With LDA, we obtain for AsGa₂AlN₄ (space group P-42m) (remark: doubtful: it includes the strain energy of another functional's geometry) an E_form of -0.50 eV per atom.
With PET-OMAD-S (machine-learned potential), we obtain for MgHg₃S₂Te₂ (space group P3m1) an E_form of -0.41 eV per atom.
Calculations on MgCo₄O₅ (space group I-4m2) with PBEsol yield an E_form of -1.07 eV per atom.
With PBE, we obtain for ZrSi₅C₅Sn (space group Cm) (remark: doubtful: it includes the strain energy of another functional's geometry) an E_form of 0.15 eV per atom.
Calculations on GdAgGe₂O₆ (space group C2/c) with PBE+U yield an E_form of -2.31 eV per atom.
Calculations on GaS (space group R-3m) with PET-MAD-S 1.6 (machine-learned potential) (remark: doubtful: it includes the strain energy of another functional's geometry) yield an E_form of -0.80 eV per atom. In the lab, GaS (P63/mmc) shows a formation enthalpy of -209.3 kJ/mol (298 K).
With MACE-MPA-0+D3(BJ) (machine-learned potential), we obtain for Sn₄GeSe₁₀ (space group P-3m1) an E_form of -0.36 eV per atom.
With AM05, we obtain for Sn₂GeSiO₈ (space group Cmm2) an E_form of -1.72 eV per atom.
Calculations on LiBS₂ (space group P3m1) with LDA yield an E_form of -0.66 eV per atom.
Calculations on LiCaAgAl (space group F-43m) with PBEsol yield an E_form of -0.16 eV per atom.
Calculations on SrHfO₃ (space group Imma) with PBE yield an E_form of -3.33 eV per atom. Experimentally, SrHfO3 (Pnma) has a formation enthalpy of -426.26 kcal/mol (298 K).
Calculations on quartz (SiO₂) (space group P3₂21) with r2SCAN (remark: doubtful: it includes the strain energy of another functional's geometry) yield an E_form of -3.04 eV per atom. Experimentally, it has a formation enthalpy of -914.4 kJ/mol (quartz, 298 K).